* AlMnV4 (P4/mmm), (110) slab, 8.4 Å thick layer: HSEsol (remark: doubtful: it includes the strain energy of another functional's geometry) specific surface energy 2.66 J m⁻²
* Al5Cu2 (I4/mmm), (101) slab, 8.3 Å thick layer: r²SCAN specific surface energy 1.27 J m⁻²
* Be2CaP2 (P-3m1), (11-20) slab, 9.3 Å thick layer: HSE specific surface energy 0.79 J m⁻²
* Be2MgTe3 (Cc), (010) slab, 12.6 Å thick layer: PET-OMat-S+D3(BJ) (machine-learned potential) specific surface energy 0.56 J m⁻²
* Au5Ta (C2/m), (100) slab, 11.9 Å thick layer: LDA (remark: doubtful: it includes the strain energy of another functional's geometry) specific surface energy 1.47 J m⁻²
* InZnBa2 (Fm-3m), (110) slab, 14.5 Å thick layer: r²SCAN specific surface energy 0.47 J m⁻²
* TaZn3 (P63/mmc), (10-10) surface, 11.9 Å film: HSE (remark: doubtful: it includes the strain energy of another functional's geometry) specific surface energy 1.94 J m⁻²
* GaAu (Pnma), (110) slab, 7.8 Å thick layer: HSE (remark: doubtful: it includes the strain energy of another functional's geometry) specific surface energy 0.82 J m⁻²